We ran r2SCAN on ScPtCoIn (F-43m) and found that its density of states within about 0.2 eV of the Fermi level is 0.316 states/eV per atom, its mean Fermi velocity is 6.071 10⁵ m/s, its spin polarisation near the Fermi level is 34.50 % and its largest spin moment on one atom is 1.564 μB.

When orthorhombic Al5Ti3 (Fmm2, orthorhombic) is calculated with r2SCAN, the density of states within about 0.2 eV of the Fermi level is 0.869 states/eV per atom.

When trigonal MoSe2TaTe2 (P3m1, trigonal) ((0001) plane strained biaxially by +0.8%) is calculated with r2SCAN+rVV10, the density of states within about 0.2 eV of the Fermi level is 0.477 states/eV per atom, the energy relative to the unstrained cell is 1.699 meV/atom and the mean in-plane stress, positive in tension is 1.415 GPa.

When tetragonal Hf2Ir3Mg (P4/mmm, tetragonal) is calculated with r2SCAN, the density of states within about 0.2 eV of the Fermi level is 0.400 states/eV per atom, the Drude plasma energy (mean over directions) is 4.879 eV, the Drude plasma energy (in the basal plane) is 3.279 eV, the Drude plasma energy (along c) is 7.065 eV, the resistivity times mean free path, ρλ (mean over directions) is 13.96 10⁻¹⁶ Ω m² and the resistivity times mean free path, ρλ (in the basal plane) is 31.52 10⁻¹⁶ Ω m².

When tetragonal HfNbSn (I4mm, tetragonal) is calculated with r2SCAN+SOC, the density of states within about 0.2 eV of the Fermi level is 0.941 states/eV per atom and the mean Fermi velocity is 2.470 10⁵ m/s.

When tetragonal LaOsSi3 (I4mm, tetragonal) is calculated with WC, the density of states within about 0.2 eV of the Fermi level is 0.371 states/eV per atom.

When YLuInO2 (I4mm) is calculated with rev-vdW-DF2, the density of states within about 0.2 eV of the Fermi level is 0.444 states/eV per atom.

We ran r2SCAN on rhombohedral CoIr3Nb2 (R-3m, rhombohedral) and found that its density of states within about 0.2 eV of the Fermi level is 1.121 states/eV per atom, its spin polarisation near the Fermi level is -10.72 % and its largest spin moment on one atom is 1.725 μB.